| Compound | Symmetry | Method | Result |
|---|---|---|---|
| barium iridium antimonide (BaIrSb) | No. 198 | isotropic Eliashberg theory in PBEsol | isotropic Eliashberg T$_c$ 0.0 K |
| lithium yttrium sulfide (LiYS$_2$) | No. 141 | r²SCAN | maximum eigenvalue of the hole effective-mass tensor 0.97 m0; energy separation between the highest and second-highest valence bands at the VBM k-point 0.06 eV; minimum same-k energy spacing from the lowest conduction band to the next near the conduction band minimum 0.00 eV; smallest energy separation to the next band among states near the valence band maximum 0.00 eV; energy of the lowest opposite-spin conduction state above the conduction band minimum 0.00 eV; energy separation between the VBM and the opposite-spin valence band edge 0.00 eV |
| N1 O3 Re1 Sr2 | No. 71 | r²SCAN, from the optical spectrum | plasma frequency of the Drude term 4.52 eV |
| ilmenite-type calcium tin oxide | - | HSE06 | net magnetic moment μ 0.00 μB/atom |